Calculated properties

cubic MgYPt2 intermetallic (#225), (110) slab, d_slab = 9.4 Å; HSE06 (remark: doubtful: it includes the strain energy of another functional's geometry); surface energy σ: 1.0 J/m²
tetragonal MnPd6Bi intermetallic (#123), nickel on the palladium site (Ni(Pd)) (next to 2 Bi, 2 Mn and 8 Pd), 1 of 24 replaced; r2SCAN; length of lattice vector a: 3.998 Å; c lattice constant: 7.973 Å; mean dopant–neighbour distance over the 12 closest atoms: 2.790 Å; change in average atomic volume: -0.656 %
orthorhombic ordered In0.5Al0.5P0.25Sb0.25As0.5 (#35); MACE-MPA-0 (machine-learned potential); E_form: -0.3 eV atom⁻¹
hexagonal CaZnGe (calcium zinc germanide) (#189), (10-10) slab, d_slab = 17.9 Å; HSE06; work function Φ: 2.8 eV
monoclinic TlHCl2 (#11), 2D sheet, 3 monolayers; PBEsol; conduction band minimum below the vacuum level: 3.6 eV
rhombohedral Ba2NiCu intermetallic (#160), neutral missing barium atom (V(Ba)) (site 2 of 2), 28-site supercell; HSE06; electronic density of states near the Fermi level (within about 0.4 eV): 0.596 states/eV per atom
cubic Hf4Zr4Ir4CoNi3 (#215); SevenNet-l3i5 (machine-learned potential); V/N: 17 Å³ per atom
tetragonal NiCo2Te4 (nickel cobalt telluride) (#141), neutral nickel antisite on the cobalt site (Ni(Co)), 28-site supercell, all Δμ = 0 relative to the elemental phases; HSE06 (remark: doubtful: it includes the strain energy of another functional's geometry); ΔEf: -0.5 eV